Computed values

HSE predicts that Fe1 Ru1 Si2 (space group P4/mmm, no. 123) (remark: doubtful: it includes the strain energy of another functional's geometry) has a FeSi–RuSi mixing energy (Pm-3m endmembers as reference) of 73.22 meV/atom.